Crystal & Space group & Case & Method & DOS near E_F (about ±0.4 eV) [states/eV per atom] \\
\hline
Pt5S3Se5Te2 & P3m1 & -1% equibiaxial strain in (0001) & r2SCAN+rVV10 & 0.230 \\